First-principles data

crystal & space group & case & theory & remark & result \\
\hline
GaN & - & Ni at an interstitial site, most favourable atomic arrangement for each defect charge & HSE06 & not checked against measurements & change in formation energy at a hydrostatic volume change of -1.5% (charge +1, Fermi level at the valence band top) 209 meV; change in formation energy at a hydrostatic volume change of +1.5% (charge +1, Fermi level at the valence band top) -204 meV; change in formation energy at -2% biaxial strain in the (001) plane (charge +1, Fermi level at the valence band top) 493 meV; change in formation energy at +2% biaxial strain in the (001) plane (charge +1, Fermi level at the valence band top) -322 meV; change in formation energy at -1% strain under uniaxial stress along [100] in the most favourable orientation (charge +1, Fermi level at the valence band top) 99 meV; change in formation energy at +1% strain under uniaxial stress along [100] in the most favourable orientation (charge +1, Fermi level at the valence band top) -73 meV \\
the gas-phase dissociative ionization e⁻ + GaCl2(NMe3) → GaCl(NMe3) + Cl⁺ + 2 e⁻ & - & - & B2GP-PLYP-D3(BJ)//ωB97X-D3(BJ) & not checked against measurements & thermochemical threshold energy at 0 K 15.55 eV \\
low-cristobalite SiO2 (101) facet terminated by single silanols at 4.9/nm² & - & P atom (in F4P; bonded to 4 F, and to O of the surface) of reacted PF5 (split into F4HOP (with OH from the slab, with no bond to the surface) and F (on Si)), coverage 0.61 × 10¹⁴ cm⁻² & PBEsol ΔSCF on r2SCAN+rVV10 geometries & its lab check passed, but had no case like this; other products may be lower & core-level P 2p3/2 binding energy (from the vacuum level of the adsorbate-free surface, calibrated to one measured line) 142.04 eV \\
the reaction AlBrI* → AlBr* + I* on Al-terminated Al3Ta(110) & - & - & harmonic transition-state theory on rev-vdW-DF2 & this method missed its lab check on barriers; the surface itself rearranges & log10 of the backward rate constant in s⁻¹ (300 °C, per site at unit coverages) 10.8 \\
the first transition state in the aqueous cleavage of the Sn-O bond of Sn(CH3)(OH)2-OSn(OH)2CH3 (a cluster model of a tin-oxo resist) by Cl⁻ & - & 3 further explicit waters, etchant at 1 mol/L, a path on which the metal first binds the new group; at this point: Sn-Cl forms & ωB97M-V/SMD//B3LYP-D4 & - & Sn-O Wiberg bond order (bond to the leaving group) 0.27; intrinsic atomic orbital charge on the central Sn 1.81 e; intrinsic atomic orbital charge on the leaving O -0.87 e; Sn-Cl Wiberg bond order (forming bond) 0.08 \\
the reaction CH2N* → HCN* + H* on Hf/N-terminated HfN(100) & - & - & harmonic transition-state theory on rev-vdW-DF2 & this method missed its lab check on barriers; the program warned about an electronic state & log10 of the forward rate constant in s⁻¹ (200 °C) 6.4; log10 of the forward rate constant in s⁻¹ (300 °C) 7.3; log10 of the forward rate constant in s⁻¹ (400 °C) 7.9; log10 of the backward rate constant in s⁻¹ (300 °C, per site at unit coverages) 6.6 \\
amorphous In-Ga-O with In:Ga = 3:1 & - & O atom (bonded to 4 In; 3.56 Å from the defect) at an O vacancy (charge +2; the missing O was bonded to 3 In; nearest metals In at 2.3 Å, In at 2.4 Å, In at 2.5 Å, In at 2.8 Å and Ga at 3.7 Å) & r2SCAN & not checked against measurements; a learned potential made the glass; without the cell's charged background, about 0.2 eV higher per unit of positive charge; with the core hole its sign may differ & initial-state O 1s binding-energy shift (relative to its element's mean in the defect-free film) 0.21 eV; initial-state O 1s binding-energy shift (relative to the same atom without the defect) 0.09 eV \\
gaseous SiMe3(dmae)⁺ & - & doublet, cation of: (2-dimethylaminoethoxy)trimethylsilane & ωB97X-D3(BJ) & - & Hirshfeld charge on the Si atom 0.45 e; Hirshfeld charge on each methyl ligand -0.05 e; Hirshfeld charge on the 2-dimethylaminoethoxo ligand 0.73 e; Hirshfeld spin population on the Si atom 0.00; Hirshfeld spin population on each methyl ligand 0; Hirshfeld spin population on the 2-dimethylaminoethoxo ligand 1 \\
the aqueous cleavage of the Si-N bond of Si(OH)2-NH in the ring Si(OH)2NH(SiH2NH)3 (a cluster model of silicon nitride) by acid hydrolysis with H3O⁺ & - & 3 further explicit waters, etchant at 1 mol/L, associative path & PBE0-D3(BJ)/SMD//B3LYP-D4 & this method missed its lab check & Gibbs energy of the reactant complex relative to the separated reactants (25 °C) 14.3 kJ/mol; Gibbs energy of the first transition state relative to the separated reactants (Si-O forms, 25 °C) 41.9 kJ/mol; Gibbs energy of the first intermediate relative to the separated reactants (adduct, 25 °C) 38.7 kJ/mol; Gibbs energy of the second intermediate relative to the separated reactants (adduct, 25 °C) 42.2 kJ/mol; Gibbs energy of the product complex relative to the separated reactants (25 °C) -34.0 kJ/mol \\
reaction H2* → 2 H* on Si-terminated CoSi2(111) precovered with 13.5 Si per nm² & - & A = 1.12 nm² & optB88-vdW//rev-vdW-DF2 & the same calculation in rev-vdW-DF2 missed its lab check on clean surfaces' barriers; the saddle has no imaginary mode on a rigid slab & activation barrier from the adsorbed reactant 0.77 eV; reverse activation barrier from the separately adsorbed products 1.50 eV; energy of the transition state relative to the gas-phase reactant 0.68 eV \\
deprotonation of C6H19N4⁺ to C6H18N4 and H⁺ in aqueous solution & - & ligand, in any protonation state: triethylenetetramine & DLPNO-CCSD(T)/CBS//B3LYP-D4 plus ωB97M-V/SMD solvation with no outer waters and a literature proton hydration energy & the same calculation in ωB97M-V/SMD missed its lab check; the method's mean absolute error on like measurements is 3.2 log units & pKa at 25 °C 11.3 \\
InP & F-43m, No. 216 & sheared along [1-10] on (110), cell otherwise free to relax & RPBE & the same calculation in r2SCAN missed its lab check; another distortion may set in much earlier & ideal shear strength (first peak of the true stress) 5.32 GPa \\
monoclinic (P21/c) ZrO2 with Lu on 6.25% of the cation sites and Ta on 6.25% of the cation sites & - & stress-free, one quasi-random Zr28Lu2Ta2O64 cell & PBEsol & not checked against measurements & mean optical permittivity 5.31 \\
CO adsorbed on Si-terminated tetragonal MoSi2(112) & - & A = 1.24 nm² & rev-vdW-DF2 & not checked against measurements; the surface itself rearranges; at best metastable in rev-vdW-DF2 & mean adsorption energy per adsorbate (negative if bound) (11.3 per nm²) -0.58 eV; mean adsorption energy per adsorbate (negative if bound) (14.5 per nm²) -0.38 eV \\
hydrogen transfer from adsorbed Ta(NH2)Cl4 to the N-terminated ε-TaN(10-11) surface to form adsorbed Ta(NH)Cl4 & - & - & RPBE//rev-vdW-DF2 & a bond is so stretched that an adsorbate may be little more than its pieces; a lower path, on which other bonds change too, may exist; the barrier may be far too high, as the path may not begin at the reactant's lowest pose & activation barrier from the adsorbed reactant 1.31 eV \\
Si dangling bond (backed by two Si and one O) with B in place of the Si near the interface of Al2O3 on Si(001) & - & 0.6 Å above the lower Si(001)/Al2O3 interface, in the Si, interface 2 & HSE06 & one site in one model & net spin moment (charge state 0) 0.00 μB; length of the B atom's shortest bond, to O (charge state 0) 1.35 Å; intrinsic atomic orbital (IAO) charge of the B atom (charge state 0) 0.03 e \\
baddeleyite-type HfO2 & - & Ir dopant on a Hf site, spin state with total moment 0 μB for defect charge -1 and 1 μB for defect charge -2 & HISS & a lower electronic state was found; one charge is never the lowest (negative U); one vibration describes it poorly; the host also self-traps holes; such values missed their lab check & emission width at 0 K (hole capture at charge -2) 0.40 eV \\
product complex of the gas-phase protolysis Mo(CH2CHCH2)Cp(CO)2 + HCl → MoCpCl(CO)2 + CH3CHCH2 & - & total electron spin 0 & PBE0-D3(BJ)//ωB97X-D3(BJ) & not checked against measurements & enthalpy at 298 K relative to the separated reactants -71.4 kJ/mol \\
the gas-phase ion-pair formation e⁻ + TaOI2 → TaI2⁺ + O⁻ + e⁻ & - & - & ωB97M-V//ωB97X-D3(BJ) & not checked against measurements & thermochemical threshold energy at 0 K 14.02 eV \\
gaseous P(CF3) & - & name: (trifluoromethyl)phosphorus & CCSD(T)//ωB97X-D3(BJ) & not checked against measurements & vertical ionization energy 10.65 eV; adiabatic ionization energy (the cation is rearranged) 8.30 eV; vertical electron affinity 1.65 eV; adiabatic electron affinity 1.81 eV; anion vertical detachment energy 1.96 eV \\
clean ruthenium (0001) surface & - & reaction Ru(cymene)(chd) → C16H21Ru* + H* (by C-H scission; Ru(cymene)(chd) = (1,3-cyclohexadiene)(p-cymene)ruthenium), supercell area of 1.01 nm² & r2SCAN+rVV10 & this method missed its lab check on barriers; a higher saddle may lie on the way; crowded by its periodic images; the adsorbed molecule has a nearly broken bond & activation barrier (from the adsorbed state) 1.00 eV \\
amorphous In-Ga-Zn-O (In:Ga:Zn = 3:1:1) & - & O atom (bonded to 3 In and 1 Ga at 2.05 to 2.55 Å), sample 2, generated by quenching, no defect introduced & HSE06 on r2SCAN geometries & such values missed their lab check; a learned potential made the glass & quadrupole coupling C_Q of ¹⁷O -1.52 MHz \\
monoclinic ZrO2 & - & Mo dopant on a Zr site, spin state with total moment 1 μB for defect charge +1 and 2 μB for defect charge 0 & DD-r2SCAN & such values missed their lab check & relaxation energy (charge +1, from the geometry of charge 0) 1.01 eV; Huang Rhys factor (charge +1, from the geometry of charge 0) 19; effective phonon energy (charge +1, along the +1/0 configuration coordinate) 48 meV; relaxation energy (charge 0, from the geometry of charge +1) 1.09 eV; Huang Rhys factor (charge 0, from the geometry of charge +1) 21; effective phonon energy (charge 0, along the +1/0 configuration coordinate) 47 meV \\
cleavage of iodine from surface-bound AlH(CH3)2I, with AlH(CH3)2 and I both staying adsorbed, on Al3Ti(110) terminated by aluminum & - & - & optB88-vdW//rev-vdW-DF2 & this method puts whole depositions too far uphill; a bond is so stretched that an adsorbate may be little more than its pieces & reaction energy (each species adsorbed separately) 0.03 eV \\